r2SCAN gives PtSnTe (P213) an electron effective mass of 0.94 mₑ.

r2SCAN predicts that In3AgLa3Ge2 (P-62m) has a Ge 4p projected DOS at the Fermi level (states/eV per Ge atom) of 0.39.

r2SCAN+U gives Na2Cu2Si4O11·2H2O (P-1) an avg. Bader charge (Na) of 0.89 e, an avg. Bader charge (Cu) of 1.28 e, an avg. Bader charge (H) of 0.61 e, an avg. Bader charge (Si) of 3.33 e and an avg. Bader charge (O) of -1.55 e.

r2SCAN gives Sc4Sb2PSe (P2/m) a real part of the dielectric constant at a wavelength of 633 nm of 6.8 and an ε2 at 633 nm of 10.

r2SCAN predicts that Ga3CuMg2 (Pmm2) has an average volume per atom of 17 A^3/atom.

r2SCAN gives PdTiHf2 (P4/mmm) a Hf 5d projected DOS at the Fermi level (states/eV per Hf atom) of 0.83, a Ti 3d projected DOS at the Fermi level (states/eV per Ti atom) of 0.58 and a Pd 4d projected DOS at the Fermi level (states/eV per Pd atom) of 0.23.

HSE06 gives CdCaI4 (C2/m) a calculated smallest direct band-gap energy Eg,dir of 3.32 eV, a calculated Eg^SOC of 2.99 eV and a calculated smallest direct gap including spin–orbit coupling (SOC) of 2.99 eV.

r2SCAN+U predicts that CoPt2O6 (P-31m) has a C11 of 323 GPa, a C12 of 143 GPa, a C13 of 117 GPa, a C33 of 164 GPa, a C44 of 74.5 GPa and a C15 of -26.8 GPa.